Computed values

## bare TiN (100) substrate, C atom (bonded to 2 H and 2 C; one of 2 alike) of intact adsorbed BuOH, adsorbed at an areal density of 0.86/nm²
r2SCAN ΔSCF on r2SCAN+rVV10 geometries results
remark: not checked against measurements
initial-state part of the C 1s shift (relative to C bonded to 2 H and 2 C in gaseous BuOH, 1.52 and 1.52 Å from its heavy neighbours, after adding the adsorbate-free surface's work function): 0.66 eV

## a-Al2O3 with F coverage of 7.2 nm⁻², C atom (bonded to H and 3 F) of intact adsorbed CHF3, adsorbed at an areal density of 0.90/nm²
r2SCAN ΔSCF on r2SCAN+rVV10 geometries results
remark: not checked against measurements; one small patch, and a learned potential made the glass; the surface is metastable, as it has a lower form
initial-state part of the C 1s shift (relative to C bonded to H and 3 F in gaseous CHF3): 1.36 eV

## Ru(0001) surface with a 1/4 ML p(2×2) oxygen adlayer in hcp hollow sites, C atom (in C3H9Si; bonded to 3 H and Si; one of 3 alike) of reacted SiHMe3 (split into C3H9Si (on O) and H (on Ru)), adsorbed at an areal density of 0.99/nm²
r2SCAN ΔSCF on r2SCAN+rVV10 geometries results
remark: not checked against measurements; other products may be lower
initial-state part of the C 1s shift (relative to C bonded to 3 H and Si in gaseous SiHMe3, after adding the adsorbate-free surface's work function): 1.11 eV

## bare Si(100), with buckled dimers (p(2×2)), C atom (bonded to O and Co, and to Si of the surface) of intact adsorbed Co(CO)3(NO), coverage 0.85 per nm²
r2SCAN ΔSCF on r2SCAN+rVV10 geometries results
remark: not checked against measurements
initial-state part of the C 1s shift (relative to C bonded to O and Co in gaseous Co(CO)3(NO)): 0.05 eV

## adsorbate-free Mo(110), C atom (in C4H12N2Sn; bonded to 3 H and N; one of 4 alike) of reacted Sn(NMe2)4 (split into C4H12N2Sn (on Mo) and 2 × C2H6N (on Mo)), adsorbed at an areal density of 0.89/nm²
r2SCAN ΔSCF on r2SCAN+rVV10 geometries results
remark: not checked against measurements; other products may be lower
C 1s core-level shift excluding final-state screening (vs. C coordinated to 3 H and one N in Sn(NMe2)4 gas, adsorbate-free substrate work function added): 1.37 eV

## bare, unpassivated NiSi(010) (space group No. 62, Pnma setting, b shortest), C atom (in C6H18N3Si; bonded to 3 H and N; one of 6 alike) of reacted SiH(NMe2)3 (split into C6H18N3Si (on Si) and H (on Ni)), adsorbed at an areal density of 0.89/nm²
r2SCAN ΔSCF on r2SCAN+rVV10 geometries results
remark: not checked against measurements; the thin slab distorts; the surface is metastable, as it has a lower form; other products may be lower
initial-state part of the C 1s shift (relative to C bonded to 3 H and N in gaseous SiH(NMe2)3, after adding the adsorbate-free surface's work function): 1.73 eV

## bare NiAl(110), C atom (bonded to 3 H and N; one of 4 alike) of intact adsorbed SiMe2(NMe2)2, coverage 1.08 per nm²
r2SCAN ΔSCF on r2SCAN+rVV10 geometries results
remark: not checked against measurements
initial-state part of the C 1s shift (relative to C bonded to 3 H and N in gaseous SiMe2(NMe2)2, after adding the adsorbate-free surface's work function): 2.04 eV

## adsorbate-free Rh(111), C atom (bonded to H, 2 C and Hf; one of 5 alike) of intact adsorbed HfCp(NMe2)3, adsorbed at an areal density of 1.01/nm²
r2SCAN ΔSCF on r2SCAN+rVV10 geometries results
remark: not checked against measurements
initial-state part of the C 1s shift (relative to C bonded to H, 2 C and Hf in gaseous HfCp(NMe2)3, after adding the adsorbate-free surface's work function): 1.94 eV

## CH3-functionalized α-cristobalite SiO2(101) with 4.9 Si–CH3 sites/nm², C atom (in CO; bonded to O, and to C and Si of the surface) of reacted CO (turned into C2H3O (with CH3 from the slab, on Si)), adsorbed at an areal density of 0.61/nm²
r2SCAN ΔSCF on r2SCAN+rVV10 geometries results
remark: not checked against measurements; other products may be lower
C 1s initial-state shift vs. O-bound C in CO(g): -1.02 eV

## adsorbate-free Cu(111), C atom (bonded to 3 H and C; one of 2 alike) of intact adsorbed iPrOH, adsorbed at an areal density of 1.14/nm²
r2SCAN ΔSCF on r2SCAN+rVV10 geometries results
remark: not checked against measurements
initial-state part of the C 1s shift (relative to C bonded to 3 H and C in gaseous iPrOH, after adding the adsorbate-free surface's work function): 1.13 eV

## p(2×2)-O/Ir(111) (0.25 ML, fcc hollow), C atom (in C4H12NSi; bonded to 3 H and Si; one of 2 alike) of reacted SiMe3(NMe2) (split into C4H12NSi (on Ir and O) and CH3 (on O)), adsorbed at an areal density of 0.98/nm²
r2SCAN ΔSCF on r2SCAN+rVV10 geometries results
remark: not checked against measurements; other products may be lower
initial-state contribution to the C 1s core-level shift relative to C bonded to 3 H and Si in gas-phase SiMe3(NMe2), with the work function of the adsorbate-free surface added: 1.97 eV

## CoSi2(111) without adsorbates, its outer trilayer consisting of one Co plane between two Si planes, C atom (in C3H10AlN; bonded to 3 H and N; one of 3 alike) of reacted AlH3(NMe3) (split into C3H11AlN (on Co and Si) and H (on Co)), adsorbed at an areal density of 0.91/nm²
r2SCAN ΔSCF on r2SCAN+rVV10 geometries results
remark: not checked against measurements; other products may be lower
initial-state part of the C 1s shift (relative to C bonded to 3 H and N in gaseous AlH3(NMe3), after adding the adsorbate-free surface's work function): 1.60 eV